Computed values

Q: What does r2SCAN meta-GGA give for ScTi2PtN [Cmcm]?
A: The modulus of elasticity in shear is 77 GPa and the elastic modulus is 201 GPa.

Q: What does r2SCAN meta-GGA give for Mo2V2O11 [Cm, No. 8]?
A: The net magnetic moment μ is 0.00 μB/atom.

Task: estimate the r2SCAN meta-GGA result for the (012) dititanium nitride surface [Cmcm, No. 63].
Answer: surface energy 2.03 J/m^2

Q: What does r2SCAN meta-GGA give for the (111) Co3Fe2Mn surface [P4/mmm, No. 123]?
A: The workfunction is 4.37 eV.

Task: estimate the r2SCAN+rVV10 result for AlNi4 [I4/m, No. 87].
Answer: compression modulus 207 GPa

Q: What does HSE06 hybrid DFT give for Ga7ScGd24O48 [Cm, No. 8]?
A: The calculated energy gap is 5.29 eV.

Task: estimate the r2SCAN+rVV10 result for Cs3HTe2 [P2_1/c, No. 14].
Answer: net magnetic moment μ 0.00 μB/atom

Task: estimate the r2SCAN+rVV10 result for Li2NiOF2 [I4/mmm].
Answer: modulus of elasticity in shear 74 GPa and elastic modulus 185 GPa